Calculations on the (11-20) surface plane of Co2MoSi3 (cobalt molybdenum silicide) (space group R3m) (9.5 Å film) with GGA-PBEsol yield a surface energy of 2.41 J/m2.
With MACE-MPA-0 (machine-learned potential), we obtain for ScHfZrTi5 (space group Amm2) a formation energy of 0.04 eV atom⁻¹.
With GGA-PBEsol, we obtain for a neutral missing selenium atom (Va_{Se}) (site 4 of 4) in a sheet of WV3Se8 (tungsten vanadium selenide) (36-atom cell) a WF of 5.26 eV.
Calculations on La substituting for Sr in Sr2PtNiO6 (space group R-3) (1 in 6) with PBEsol+DMFT yield a largest paramagnetic-state d-shell local moment at long times of 0.926 μB and a maximum instantaneous local moment of a d shell of 1.451 μB.